Simulation summary

At the r2SCAN+rVV10 level, an orthorhombic BaCO3 (101)/cubic SrTiO3 (100) stack shows an ideal work of separation of 0.951 J m⁻², a closest atomic contact across the interface of 2.10 Å and an interface dipole Δ of -1.31 eV. According to r2SCAN+rVV10 with HSE06 band edges, a tetragonal AgAlTe2 (110)/hexagonal SrAgP (10-14) junction, coincidence cell 2 has a valence band offset of AgAlTe2 with respect to SrAgP of -0.714 eV and a conduction band offset of AgAlTe2 with respect to SrAgP of 0.306 eV. According to r2SCAN+rVV10, a MoSSe/PtSeS heterobilayer has an E_bind of 16.3 meV/Å², a d_int of 3.42 Å and an interface dipole Δ of -0.145 eV. At the r2SCAN+rVV10 level, a monoclinic Ni3Sn4 (001)/cubic SrTiO3 (100) stack (remark: this method failed a lab check: work of separation) shows an ideal work of separation of 1.26 J m⁻².